Calculated properties

| crystal | symmetry | case | functional | formation energy [eV] |
|---|---|---|---|---|
| YRuRh2C | P4/mmm | neutral Rh vacancy, 30-atom cell, from the pure elements | r2SCAN | 1.02 |
| Cu$_3$PdBa$_2$Sb$_4$ | P$\bar{4}$m2 | neutral Ba monovacancy (V$_{\mathrm{Ba}}$), relative to the pure elements, supercell of 30 atoms | PET-OMat-S (machine-learned potential) | 3.39 |
| SnIn$_2$Ag$_8$ | P$\bar{1}$ | neutral Sn on the In site (Sn$_{\mathrm{In}}$), relative to the pure elements, supercell of 33 atoms | r2SCAN | 0.38 |
| PtIrBaO$_6$ | P312 | neutral Pt interstitial (Pt$_{\mathrm{i}}$), relative to the pure elements, supercell of 27 atoms | r2SCAN | 0.09 |